Computed values

With HSE06 hybrid DFT, we obtain for LiScTi2O6 (space group R3) a calculated band-gap energy of 5.22 eV.
With HSE06 hybrid DFT, we obtain for SnK$_{2}$H$_{6}$ (space group Fm$\bar{3}$m, No. 225) a calculated band-gap energy of 2.21 eV.
Calculations on Al4SnGeSb4 (space group R3m) with r2SCAN+rVV10 yield a calculated band-gap energy of 0.69 eV.
With r2SCAN meta-GGA, we obtain for MgCa$_{2}$SrTe$_{4}$ (space group R$\bar{3}$m, No. 166) a calculated band-gap energy of 2.01 eV.
When As2S3 (amorphous) is measured, the band gap is 2.4 eV. With HSE06 hybrid DFT, we obtain for arsenic trisulfide (As$_{2}$S$_{3}$) (space group P6$_{3}$, No. 173) a calculated band-gap energy of 2.17 eV.
With r2SCAN+rVV10, we obtain for CdCuSi$_{3}$Sb$_{5}$ (space group P1, No. 1) a calculated band-gap energy of 0.30 eV.
With HSE06 hybrid DFT, we obtain for Si$_{2}$P$_{2}$O (space group P$\bar{3}$m1, No. 164) a calculated band-gap energy of 2.88 eV.
With r2SCAN meta-GGA, we obtain for Pd$_{3}$S$_{4}$ (space group Fd$\bar{3}$m, No. 227) a calculated band-gap energy of 0.00 eV.
Calculations on InAuZr (space group F$\bar{4}$3m, No. 216) with HSE06 hybrid DFT yield a calculated band-gap energy of 0.68 eV.
Calculations on Al$_{3}$Ca$_{3}$SrSi$_{5}$ (space group P$\bar{6}$m2, No. 187) with r2SCAN meta-GGA yield a calculated band-gap energy of 0.00 eV.
With DD-r2SCANH with spin-orbit coupling, we obtain for layered lithium niobite a calculated band-gap energy of 2.44 eV.
With HSE06 hybrid DFT, we obtain for Be$_{2}$Si$_{3}$CN$_{4}$ (space group I$\bar{4}$m2, No. 119) a calculated band-gap energy of 3.48 eV.